Computed values

| formula | space group | case | method | remark | result |
|---|---|---|---|---|---|
| ThCr2Si2-type SrCo2Si2 | I4/mmm | - | PBEsol | - | density of states N(E) averaged over approximately E_F ± 0.4 eV 0.548 states/eV per atom |
| L10 CoNi(110) surface | - | 3.4 Å film | LDA | - | density of states N(E) averaged over approximately E_F ± 0.2 eV 1.536 states/eV per atom; spin polarisation near the Fermi level -76.58 %; largest local magnetic moment (spin contribution) 1.782 Bohr magnetons |
| Cu3AuIn8 | P422 | - | PBEsol | - | volume per atom 19.8 Å^3/atom |
| CdPb2Te3(11-20) surface | P-3m1, No. 164 | 11.1 Å film | N12-SX | - | CBM depth below vacuum 3.63 eV |
| Cu3Pd7 | C2/m, No. 12 | neutral oxygen interstitial (O_i), 30-atom cell, Pd-rich | r²SCAN+D3(BJ) | - | energy of formation 0.88 eV |
| NiCu2Al | I4/mmm | Ge substituting for Al, 11.1% Ge | r2SCAN | - | density of states N(E) averaged over approximately E_F ± 0.4 eV 0.413 states/eV per atom |
| NiO5Ti2 | Cmcm, No. 63 | - | SevenNet-l3i5 (machine-learned potential) | - | volume per atom 11.6 Å^3/atom |
| Fe4RuSi7 | Amm2, No. 38 | far pair | SCAN | doubtful: it includes the strain energy of another functional's geometry | pair association energy (negative favors association) 0.546 eV |
| ordered Zr0.75Ti0.25As | P3m1, No. 156 | - | HSE06 | - | density of states N(E) averaged over approximately E_F ± 0.2 eV 0.277 states/eV per atom |
| L10 VIr | P4/mmm | Rh substituting for Ir, 1 in 16 | HSE06 | doubtful: the cells may differ in a second way, such as a distortion that only some of them made, so their differences needn't come from the stated change | density of states N(E) averaged over approximately E_F ± 0.4 eV 0.595 states/eV per atom |
| HfAgZn | I4mm | - | PBEsol | - | compression modulus 122 GPa |
| MnPd14Ga | P4/mmm | neutral Pd vacancy (site 5 of 5), 32-atom cell, from the pure elements | r2SCAN | - | energy of formation 1.26 eV |
| AgBPd2 | R3m, No. 160 | neutral silver monovacancy (V_Ag), 28-atom cell | r2SCAN | - | density of states N(E) averaged over approximately E_F ± 0.4 eV 0.236 states/eV per atom |
| Ge5Si2Sn5 | Cm, No. 8 | neutral silicon monovacancy (V_Si) (site 2 of 2), 36-atom cell, from the pure elements | r²SCAN+SOC | doubtful: it includes the strain energy of another functional's geometry | energy of formation 1.07 eV |
| AlN2Y(010) surface | Pna21, No. 33 | 3.5 Å film | LDA | - | ionisation energy 3.92 eV |
| Al2BaMg5 | Immm, No. 71 | strontium dopant on a barium site (Sr_Ba), 25% Sr | r2SCAN | - | density of states N(E) averaged over approximately E_F ± 0.4 eV 0.384 states/eV per atom |
| C7Hf2Ta2V3 | R3m, No. 160 | - | r2SCAN | - | E_form -0.74 eV atom⁻¹ |
| Cu2GeHgSe2Te2(110) surface | Fmm2, No. 42 | 11.9 Å film | LDA | - | ionisation energy 4.57 eV |
| NbW3 | P42/mmc, No. 131 | - | r²SCAN+D3(BJ) | - | density of states N(E) averaged over approximately E_F ± 0.4 eV 0.611 states/eV per atom |
| AsBa3BiS8 | P3m1, No. 156 | - | PBEsol+D3(BJ) | - | E_form -1.13 eV atom⁻¹ |
| BrCuO2 | - | (11-20)-oriented slab, about 9 Å thick (on the ordered crystal's own axes) | PBEsol | - | electron work function 5.76 eV |
| Nb4Mo3Cr | P4/mmm | Zr substituting for Nb (8-fold site), 1 in 16 | r2SCAN | - | lattice parameter a 3.196 Å; c-axis lattice parameter 12.77 Å; mean dopant-site bond length (CN = 8) 2.812 Å; relative change in volume per atom 0.582 % |
| GdKO3Pd | C2/m, No. 12 | neutral gadolinium monovacancy (V_Gd), 36-atom cell | DSH | doubtful | theoretical largest E_g near the Fermi energy 1.355 eV; theoretical E_LUMO − E_HOMO 1.244 eV; total spin moment m_s of the cell 36 Bohr magnetons; largest local magnetic moment (spin contribution) 6.983 Bohr magnetons |
| Cu2MnNi(100) surface | I-4m2, No. 119 | 5.4 Å film | r²SCAN+rVV10 | doubtful | density of states N(E) averaged over approximately E_F ± 0.2 eV 0.476 states/eV per atom; spin polarisation near the Fermi level -15.30 % |